Computed values

Crystal, Space group, System, Functional, Remark, Result
Sr3V0.75Ti1.25O7, I4/mmm, random substitutional alloy, r²SCAN+U, -, mean nearest-neighbour V–O distance 1.94 Å; mean nearest-neighbour Ti–O distance 1.96 Å
(LuxIn1−x)2Si2O7 (x = 0.75), C2/m, random substitutional alloy, HSE06, -, computed bandgap energy 5.66 eV
CuAlSeS, I2_12_12_1, nitrogen dopant on a sulfur site, HSE06, further charges may be stable, trap level E_t − E_v (0/-) 0.58 eV; trap depth E_c − E_t (0/-) 2.04 eV
CaVxZr1−xO3 (x = 0.625), Pnma, random substitutional alloy, r²SCAN+U, -, alloy formation energy relative to the end members 23.9 meV/atom; ΔH_mix/[x(1 − x)] 0.510 eV per shared site; volumetric mass density 4.40 g/cm3; relative excess volume V^E/V_Vegard 0.7 %
U4Tc7Ge6, Im-3m, "(1 1 1) face, terminated by 3 Ge, with U4Tc6 beneath", r2SCAN, -, E_vac − E_F 3.99 eV
PbZr3O7, P21/m, "(100) surface, ending in O over ZrO, from the bulk band edges", r2SCAN, -, EA 2.39 eV
RbTaOBr4, C2, -, r²SCAN+rVV10, -, exfoliation energy (E_exf) 13.8 meV/Å²; energy of exfoliation 61 meV/atom; single-layer ionization energy (IE) 7.36 eV; depth of the monolayer conduction band minimum below the vacuum level 4.80 eV
monoclinic double perovskite strontium yttrium niobate, -, "(1 0 -1) face, O-terminated, with O and O beneath, from the bulk band edges", r2SCAN, -, E_vac − E_VBM 6.12 eV
ordered MgTe0.25Se0.75, R3m, -, r²SCAN+rVV10, -, formation enthalpy -1.32 eV/atom
potassium barium orthophosphate, Pnma, "(1 0 0) face, Ba-terminated, with O beneath", r2SCAN, -, outward shift δz of outer Ba atoms with respect to mid-slab -0.17 Å
AgCuCdGeSe4, I-4, "Al on Ge's site, in the growth that favours it most", r²SCAN+rVV10 with HSE06 band edges, -, charge-state 0 formation energy (E_F at the VB maximum) 0.87 eV; charge-state -1 formation energy (E_F at the VB maximum) 0.92 eV
Li3LaAs2, P-3m1, "(0001) face, terminated by half a layer of Li, with Li and As beneath, from the bulk band edges", r2SCAN, -, E_vac − E_VBM 3.25 eV